DFT-r2SCAN run on Ti3MnNi2Al3 [P-62m] (remark: metallic, and in good metals electrons carry most of the heat) finished: bulk over shear modulus = 2.47, longitudinal sound speed = 6.50 km/s, transverse sound speed = 3.33 km/s, mean sound speed = 3.74 km/s, Debye temperature = 462 K, minimum lattice thermal conductivity = 1.3 W/(m K)
DFT-r2SCAN run on Ba4PtAg3 [Pmm2] (remark: metallic, and in good metals electrons carry most of the heat) finished: bulk over shear modulus = 2.14, longitudinal sound speed = 2.62 km/s, transverse sound speed = 1.40 km/s, mean sound speed = 1.57 km/s, Debye temperature = 144 K, minimum lattice thermal conductivity = 0.29 W/(m K)
DFT-r2SCAN run on Sr7Sn3N2 [Cmmm] (remark: metallic, and in good metals electrons carry most of the heat) finished: bulk over shear modulus = 1.32, longitudinal sound speed = 4.15 km/s, transverse sound speed = 2.55 km/s, mean sound speed = 2.81 km/s, Debye temperature = 272 K, minimum lattice thermal conductivity = 0.54 W/(m K)
DFT-r2SCAN run on Nb4FeCo [I422] (remark: metallic, and in good metals electrons carry most of the heat) finished: bulk over shear modulus = 3.41, longitudinal sound speed = 5.43 km/s, transverse sound speed = 2.49 km/s, mean sound speed = 2.81 km/s, Debye temperature = 334 K, minimum lattice thermal conductivity = 0.92 W/(m K)